Computed values

- LiPo4Te3 (P3121): r²SCAN+rVV10 density 7.60 g/cm³, energy above competing phases 30 meV/atom, cohesive energy 2.55 eV/atom, states at Fermi level 0.40 per eV per atom